compound, symmetry, theory, result
InAuAg14, Amm2, r2SCAN, nearest neighbours (Ag–Ag) 2.88 Å; nearest neighbours (Au–In) 2.90 Å
RbSbOSe, Cc, r2SCAN+rVV10, nearest neighbours (Sb–O) 2.00 Å; nearest neighbours (Sb–Se) 2.57 Å; nearest neighbours (Rb–O) 2.83 Å
LaNiIr2, R-3m, r2SCAN, nearest neighbours (Ni–Ir) 2.51 Å; nearest neighbours (La–Ir) 3.08 Å; nearest neighbours (La–Ni) 3.09 Å
K3Pu2ZrS6, C2/m, r2SCAN+rVV10, nearest neighbours (Zr–S) 2.63 Å; nearest neighbours (Pu–S) 2.80 Å; nearest neighbours (K–S) 3.11 Å
BiPd6Ca2Sb, C2/m, r2SCAN, nearest neighbours (Pd–Sb) 2.61 Å; nearest neighbours (Pd–Bi) 2.69 Å; nearest neighbours (Ca–Pd) 2.87 Å
Al2PtRh, P4/mmm, r2SCAN, nearest neighbours (Rh–Al) 2.60 Å; nearest neighbours (Pt–Al) 2.64 Å
PtRhCoV, Pmmm, r2SCAN, nearest neighbours (Co–Pt) 2.64 Å; nearest neighbours (V–Rh) 2.64 Å
CeCsTeCl2, Cmcm, r2SCAN+rVV10, nearest neighbours (Ce–Cl) 2.72 Å; nearest neighbours (Ce–Te) 3.23 Å; nearest neighbours (Cs–Cl) 3.39 Å
CuLuBaSe3, Cmcm, r2SCAN+rVV10, nearest neighbours (Cu–Se) 2.44 Å; nearest neighbours (Lu–Se) 2.77 Å; nearest neighbours (Ba–Se) 3.23 Å
La12Ge6C, R-3, r2SCAN, nearest neighbours (La–C) 2.60 Å; nearest neighbours (La–Ge) 3.09 Å
La2ScZnO, P4/mmm, r2SCAN, nearest neighbours (Sc–O) 2.08 Å; nearest neighbours (La–O) 2.62 Å; nearest neighbours (La–Zn) 3.34 Å
In3Pd2Hf3, P-62m, r2SCAN, nearest neighbours (Hf–Pd) 2.80 Å; nearest neighbours (Pd–In) 2.92 Å
InCoSc2, P4/mmm, r2SCAN, nearest neighbours (Sc–Co) 2.76 Å; nearest neighbours (Sc–In) 3.10 Å
SnMgRb2F6, Fm-3m, r2SCAN, nearest neighbours (Mg–F) 2.00 Å; nearest neighbours (Sn–F) 2.36 Å; nearest neighbours (Rb–F) 3.09 Å
HfZnGa, P63/mmc, r2SCAN, nearest neighbours (Zn–Ga) 2.46 Å; nearest neighbours (Hf–Zn) 2.92 Å
GaRh2Y, R-3m, r2SCAN, nearest neighbours (Rh–Ga) 2.50 Å; nearest neighbours (Y–Rh) 3.02 Å; nearest neighbours (Y–Ga) 3.19 Å